DFT results

- Si(111)-(2×2) in the adatom/rest-atom reconstruction, adsorbate-free, etch step XeF2(g) → F (on 1 Si) + XeF (on 1 Si) (XeF2 breaking its Xe-F bond), 1.54 nm² cell: r2SCAN+rVV10 zero-point vibrational energy correction to the reaction energy, separated reactants to product 0.04 eV
- N-covered Al(100) at a coverage of 12.6 N atoms/nm², starting from the clean surface, 1.27 nm² cell: r2SCAN+rVV10 (remark: a rebuilt layer, which a real surface needn't reach) avg. Bader partial charge prior to modification, surface Al binding 3 added N 0.00 e, avg. Bader partial charge, surface Al carrying 3 added N, after modification 2.42 e, average backbond length to Al before the modification for surface Al bound to 3 of the added N (intact backbonds only) 2.838 Å, mean bond distance from surface Al carrying 3 added N to its back-bonded Al neighbors, intact bonds, after modification 3.079 Å